Within DFT (r2SCAN), Mo₂Zn₉Al₃ (P-3m1) is found to have a volume of 16 Å³/atom. Sr₂PdZn₆ (P-3m1) was studied in DFT (r2SCAN), where its volume equals 20 Å³/atom.